Computed values

## SrAu2Cu in R-3m, (10-10) surface, 10.2 Å film
DFT-PBEsol results
D(E) averaged from about 0.2 eV below to about 0.2 eV above EF: 0.353 states/eV per atom

## YRu2CP in Cmcm, (100) surface, 3.7 Å film
r²SCAN+SOC results
remark: doubtful: it includes the strain energy of another functional's geometry
E_surf: 1.9 J/m^2

## CaYIr2Ga in C2, neutral Vac(Ir) defect, 35-atom cell
DFT-PBEsol results
D(E) averaged from about 0.4 eV below to about 0.4 eV above EF: 0.520 states/eV per atom

## CsRb3Sr4Sb4 in I4mm
DFT-r2SCAN results
electron effective mass: 0.25 mₑ